Simulation summary

formula & system & functional & remark & shortest Ti-Ru distance from the solute [Å] & shortest Ti-Al distance from the solute [Å] & Bader charge of the Ti solute [e] & Voronoi volume of the Ti solute [Å³] \\
\hline
Ti on the Ru site at the coincidence interface between RuAl(110) and Ta-terminated TaN(0001) in the WC structure & most stable site, one solute atom per 1.51 nm², matched at 6:10 surface cells, rotated by 24.7°, TaN strained by 1.6% and -0.5% & r2SCAN & an idealized interface, with no sites tried inside the TaN & 2.61 & 2.66 & 1.23 & 14.4 \\